- cubic Sc2O3 [Ia-3, cubic], nearest-neighbor N_O–N_O pair, most favourable atomic arrangement for each defect charge: DFT (r2SCAN) (remark: the supercell may bias an open shell's anisotropy; not checked against measurements) min. slope of formation energy vs. (001) biaxial tensile strain across orientational variants of the defect, q = +3, EF = VBM -199 meV/%, upper bound over defect orientations of the formation energy change per unit tensile biaxial strain in the (001) plane, charge +3, Fermi level at VBM -71 meV/%, minimum ∂E_form/∂ε over orientations, uniaxial tension along [110] with lateral relaxation, charge state +3, Fermi level at Ev -81 meV/%, max. dE_f/dε over orientations (uniaxial stress ∥ [110], tensile ε > 0, q = +3, EF = E_VBM) 18 meV/%